Calculated properties

According to r2SCAN, Sc4NiRu2Sn (R-3m) has a plasma frequency of 3.61 eV, an RMS Fermi velocity of 4.68 ×10⁵ m/s, a product of resistivity and mean free path of 18.9 ×10⁻¹⁶ Ω m², a minimum unscreened plasma frequency of 3.30 eV, a largest principal plasma frequency of 3.75 eV and a resistivity–mean free path product along the best axis of 17.5 ×10⁻¹⁶ Ω m².
According to r2SCAN, SrMg2Zn2Sn2 (R-3m) has a plasma frequency of 3.41 eV, an RMS Fermi velocity of 7.75 ×10⁵ m/s, a product of resistivity and mean free path of 34.9 ×10⁻¹⁶ Ω m², a minimum unscreened plasma frequency of 2.58 eV, a largest principal plasma frequency of 3.76 eV and a resistivity–mean free path product along the best axis of 30.1 ×10⁻¹⁶ Ω m².
According to r2SCAN, Fe6BP (C2) has a plasma frequency of 2.75 eV, an RMS Fermi velocity of 2.48 ×10⁵ m/s, a product of resistivity and mean free path of 21.7 ×10⁻¹⁶ Ω m², a minimum unscreened plasma frequency of 2.20 eV, a largest principal plasma frequency of 3.28 eV and a resistivity–mean free path product along the best axis of 16.6 ×10⁻¹⁶ Ω m².
According to r2SCAN, Ba2Sr2PdAu2 (C2/m) has a plasma frequency of 2.52 eV, an RMS Fermi velocity of 3.82 ×10⁵ m/s, a product of resistivity and mean free path of 32.8 ×10⁻¹⁶ Ω m², a minimum unscreened plasma frequency of 2.25 eV, a largest principal plasma frequency of 2.86 eV and a resistivity–mean free path product along the best axis of 28.5 ×10⁻¹⁶ Ω m².
According to r2SCAN, Ti2PtAs2 (P63/mmc) has a plasma frequency of 1.91 eV, an RMS Fermi velocity of 2.66 ×10⁵ m/s, a product of resistivity and mean free path of 39.7 ×10⁻¹⁶ Ω m², a minimum unscreened plasma frequency of 1.78 eV, a largest principal plasma frequency of 2.14 eV and a resistivity–mean free path product along the best axis of 32.4 ×10⁻¹⁶ Ω m².
According to r2SCAN, Ti2Bi (Cmcm) has a plasma frequency of 2.21 eV, an RMS Fermi velocity of 2.15 ×10⁵ m/s, a product of resistivity and mean free path of 23.3 ×10⁻¹⁶ Ω m², a minimum unscreened plasma frequency of 2.00 eV, a largest principal plasma frequency of 2.45 eV and a resistivity–mean free path product along the best axis of 17.9 ×10⁻¹⁶ Ω m².
According to r2SCAN, V2Rh5Ir (Amm2) has a plasma frequency of 4.86 eV, an RMS Fermi velocity of 4.82 ×10⁵ m/s, a product of resistivity and mean free path of 10.4 ×10⁻¹⁶ Ω m², a minimum unscreened plasma frequency of 4.84 eV, a largest principal plasma frequency of 4.88 eV and a resistivity–mean free path product along the best axis of 9.87 ×10⁻¹⁶ Ω m².
At the r2SCAN level, MgHfRuPt (F-43m) shows a plasma frequency of 2.17 eV, an RMS Fermi velocity of 5.64 ×10⁵ m/s and a product of resistivity and mean free path of 62.5 ×10⁻¹⁶ Ω m².